Calculated properties

| crystal | symmetry | case | functional | result |
|---|---|---|---|---|
| Al3Pt2Y | No. 191 | Cd_Al defect, 1-in-18 replacement | r²SCAN | DOS within ~0.4 eV of E_F 0.375 states/eV per atom |
| AsBaO6Sb | No. 149 | (11-20) surface, slab thickness = 10.3 Å | r2SCAN+rVV10 | EA 4.13 eV |